Task: estimate the PBEsol result for the (0 0 1) surface plane of copper tantalum sulfide CuTaS3 (space group Pnma) (film 5.8 angstroms in thickness).
Answer: conduction band minimum below the vacuum level 5.10 eV

Task: estimate the HSE03 result for the (110) surface of chalcopyrite CuInS2 (space group I-42d) (9.7 Å film).
Answer: conduction band minimum below the vacuum level 4.19 eV
Measurements on CuInS2 (chalcopyrite, I-42d) find an electron affinity of 4.04 eV.

Q: What does HSE06@PBE give for ordered Cd0.5Zn0.5Se (11-20) (space group R3m) (film 8.3 angstroms in thickness)?
A: The conduction band minimum below the vacuum level is 3.83 eV.

Task: estimate the PBE+D3(BJ) result for a two-dimensional (2D) nanosheet of lutetium niobium sulfide LuNbS6 (space group Pm) (thickness 1 layer).
Answer: E_f -1.08 eV atom⁻¹